Computed values

At the r²SCAN level, weberite-type TaLa3O7 shows an energy offset between the first and second valence bands of 0.02 eV.